Within TASK, an O vacancy near the interface of SiO2 on Si0.75Ge0.25(001) at its own lattice constant (at a depth of 0.0 Å in amorphous SiO2 from interface 1, 2-fold coordinated by Si) (remark: one site in one model; shallow levels aren't counted) is found to have a lowest-energy charge state over the entire Si0.75Ge0.25 bandgap of 0.00 e.

A knocked-on silicon atom in hexagonal C1 Si1 in P63mc (4H polytype, PKA on one of the polytype's inequivalent sites, bonded to 4 C, 192-atom supercell at 0 K, recoil about 3° from [11-20] and 37° from a bond to a neighbour, impact parameter 0.2 Å with the Si atom 3.1 Å ahead) was studied in r2SCAN molecular dynamics (remark: not checked against measurements; from the kinematics of one head-on collision with a free atom), where its minimum incident H ion energy to transfer the threshold displacement energy (any surviving defect) equals 402 eV, its minimum incident He ion energy to transfer the threshold displacement energy (any surviving defect) equals 123 eV, its minimum incident B ion energy to transfer the threshold displacement energy (any surviving defect) equals 67.0 eV, its minimum incident F ion energy to transfer the threshold displacement energy (any surviving defect) equals 55.9 eV, its minimum incident Ar ion energy to transfer the threshold displacement energy (any surviving defect) equals 55.5 eV and its minimum incident As ion energy to transfer the threshold displacement energy (any surviving defect) equals 67.8 eV.